Calculated properties

r2SCAN+rVV10 gives the 121Sb Mössbauer parameters of triclinic Li3Sb11S18 (No. 1) a mean isomer shift against InSb of -5.82 mm/s. r²SCAN predicts that the 121Sb Mössbauer parameters of monoclinic Zr2CoIrSb2 (No. 6) has a mean isomer shift against InSb of 2.72 mm/s. r²SCAN predicts that the 121Sb Mössbauer spectrum of Sr2Pt4Sb3As (P-4m2) has a mean isomer shift against InSb of 1.16 mm/s. r2SCAN+rVV10 gives the 121Sb Mössbauer parameters of monoclinic Y6BiSb5 (No. 12) a mean isomer shift against InSb of 1.48 mm/s. r2SCAN+rVV10 predicts that the 121Sb Mössbauer parameters of monoclinic MnSb2Te4 (No. 12) has a mean isomer shift against InSb of -5.71 mm/s. r2SCAN+rVV10 predicts that the 121Sb Mössbauer parameters of monoclinic RhAuSb6 (No. 12) has a mean isomer shift against InSb of -1.48 mm/s. r²SCAN predicts that the 121Sb Mössbauer parameters of tetragonal ScZr3Sb2 (No. 107) has a mean isomer shift against InSb of 2.26 mm/s. r2SCAN+rVV10 predicts that the 121Sb Mössbauer parameters of monoclinic La4Sb2PTe (No. 10) has a mean isomer shift against InSb of 1.09 mm/s. r2SCAN+rVV10 gives the 121Sb Mössbauer parameters of orthorhombic YSb3 (No. 25) a mean isomer shift against InSb of -1.54 mm/s. r²SCAN predicts that the 121Sb Mössbauer parameters of monoclinic NiIr3Sb8 (No. 10) has a mean isomer shift against InSb of -0.05 mm/s. r2SCAN+rVV10 gives the 121Sb Mössbauer parameters of monoclinic Y6Sb5Se (No. 12) a mean isomer shift against InSb of 1.58 mm/s. r²SCAN gives the 121Sb Mössbauer parameters of monoclinic Pd3SnSb2 (No. 11) a mean isomer shift against InSb of -0.70 mm/s. r²SCAN gives the 121Sb Mössbauer spectrum of La2Pd4ZnSb3 (P-4m2) a mean isomer shift against InSb of 1.84 mm/s. r²SCAN gives the 121Sb Mössbauer spectrum of Ag8Sb5As3S16 (P1) a mean isomer shift against InSb of -5.32 mm/s. r2SCAN+rVV10 predicts that the 121Sb Mössbauer parameters of rhombohedral Y5BiSb4 (No. 166) has a mean isomer shift against InSb of 1.48 mm/s. r²SCAN predicts that the 121Sb Mössbauer spectrum of SrSbO3 (P21/c) has a mean isomer shift against InSb of -2.05 mm/s. r2SCAN+rVV10 predicts that the 121Sb Mössbauer spectrum of BaPt4Sb6 (C2/c) has a mean isomer shift against InSb of 0.33 mm/s. r2SCAN+rVV10 gives the 121Sb Mössbauer parameters of orthorhombic Ba5Mg2Sb5F (No. 63) a mean isomer shift against InSb of 0.97 mm/s. r²SCAN gives the 121Sb Mössbauer parameters of orthorhombic Ti3Sb2 (No. 62) a mean isomer shift against InSb of 1.72 mm/s. r²SCAN gives the 121Sb Mössbauer parameters of triclinic Li2Mn3SbO8 (No. 2) a mean isomer shift against InSb of 7.48 mm/s. r2SCAN+rVV10 predicts that the 121Sb Mössbauer parameters of monoclinic Sb3O2F5 (No. 13) has a mean isomer shift against InSb of -5.69 mm/s. r2SCAN+rVV10 predicts that the 121Sb Mössbauer parameters of monoclinic Bi3Sb2 (No. 8) has a mean isomer shift against InSb of -2.08 mm/s. r2SCAN+rVV10 gives the 121Sb Mössbauer parameters of monoclinic La6GeSb5 (No. 12) a mean isomer shift against InSb of 0.89 mm/s. r²SCAN predicts that the 121Sb Mössbauer spectrum of TaSb2 (C2/m) has a mean isomer shift against InSb of 0.35 mm/s.